We ran rev-vdW-DF2 on the hcp Ru(0001) / one sheet of h-BN / hcp Ru(0001) junction (listed from the bottom up, matched at 13:16:13 surface cells, strained by up to 1.4%, each crystal's close-packed rows turned from the last one's by 14° then 14°, taking the sheet's zigzag rows) (remark: the same calculation in r2SCAN missed its lab check; an idealized interface; a layer is distorted or partly rebuilt) and found that its work of adhesion (between the h-BN and the upper Ru) is 0.89 J/m².
When the bcc Mo(110) / B32 LiAl(110) junction (stacking listed from the bottom, 4:1 coincidence supercell, up to 0.3% strain, close-packed rows aligned) is calculated with RPBE (remark: the same calculation in r2SCAN missed its lab check; an idealized interface), the work of adhesion between lower Mo and upper LiAl is 2.83 J m⁻².
We ran r²SCAN on the fcc rhodium (111) junction with a 7-atomic-plane Ta-terminated rock-salt TaN(111) liner (bottom-to-top order, 4:3:4 commensurate interface supercell (surface cells per layer), max. strain 0.1%, layer-to-layer twist of close-packed rows 30°, then 30°, top and bottom electrodes aligned) (remark: this method missed its lab check; an idealized interface; it has moments that may be an artifact) and found that its adhesion strength as work of adhesion, TaN to overlying Rh is 5.95 J m⁻².
When the rock-salt ZrN(001) / bcc W(110) junction (stack given from the bottom upwards, 4:6 matched surface cells, coherency strain up to 1.8%, azimuthal misorientation 11° between successive crystals' close-packed rows) is calculated with GGA-PBEsol (remark: the same calculation in r2SCAN missed its lab check; an idealized interface), the Wad (W on ZrN) is 2.61 J m⁻².
When the coincidence interface of Rh(111) with Si-terminated 3C-SiC(111) (4:3 supercell match, relative rotation 30°, with the strain (0.7% and 0.7%) applied to SiC) is calculated with GGA-PBEsol (remark: the same calculation in r2SCAN missed its lab check; an idealized interface), the work of adhesion per unit area is 4.82 J m⁻².
When the bcc Mo(001) / Al-terminated CsCl-type NiAl(001) junction (listed from the bottom up, matched at 4:5 surface cells, strained by up to 0.8%, each crystal's close-packed rows turned from the last one's by 27°) is calculated with r²SCAN (remark: this method missed its lab check; an idealized interface; it has moments that may be an artifact), the work of adhesion between lower Mo and upper NiAl is 3.60 J m⁻².
When the fcc rhodium (111) junction with a 2-atomic-plane hcp ruthenium (0001) liner (stacked bottom to top, max. strain 0.4%, parallel close-packed directions, aligned electrodes) is calculated with r²SCAN (remark: this method missed its lab check; an idealized interface; it has moments that may be an artifact), the Wad (Ru/upper Rh) is 5.13 J m⁻².
When the Rh(111)/Mo(110)/Rh(111) heterostructure (fcc/bcc/fcc, 2 atomic planes of Mo) (stack listed bottom to top, 6:5:6 surface unit cells, maximum strain 3%, twist between close-packed rows of successive crystals 19° then 19°, leads twinned) is calculated with r²SCAN (remark: this method missed its lab check; an idealized interface; it has moments that may be an artifact), the Wad (Mo/upper Rh) is 4.73 J m⁻².
We ran RPBE on the interface of fcc Cu(111) with overlying CrB-type ZrAl(001) (stack given from the bottom upwards, 20:6 matched surface cells, coherency strain up to 1.1%, azimuthal misorientation 2° between successive crystals' close-packed rows) (remark: the same calculation in r2SCAN missed its lab check; an idealized interface) and found that its work of adhesion between lower Cu and upper ZrAl is 2.25 J m⁻².
We ran r²SCAN on the interface of fcc Cu(111) with overlying CsCl-type NiAl(110) (stack given from the bottom upwards, 16:8 matched surface cells, coherency strain up to 2.6%, azimuthal misorientation 10° between successive crystals' close-packed rows) (remark: this method missed its lab check; an idealized interface) and found that its work of adhesion between lower Cu and upper NiAl is 2.75 J m⁻².
We ran RPBE on the CsCl-type RuAl(110) / 4 atomic planes of bcc W(110) / CsCl-type RuAl(110) junction (bottom → top, 2:4:2 surface cells, ε_max = 3.9%, close-packed rows ∥) (remark: the same calculation in r2SCAN missed its lab check; an idealized interface) and found that its adhesion work at the W/top RuAl interface is 4.99 J m⁻².
When the C54 TiSi2(001) / 4 atomic planes of Mo2N (fcc metal with ordered N in half of its octahedral holes)(001) / C54 TiSi2(001) junction (lowest layer first, 2D unit cells matched 7:8:7, largest strain 2%, 14° then 14° between close-packed rows of neighboring crystals, shortest axis a, longest axis c) is calculated with r²SCAN (remark: this method missed its lab check; an idealized interface; it has moments that may be an artifact), the Wad between Mo2N and the overlying TiSi2 is 3.08 J m⁻².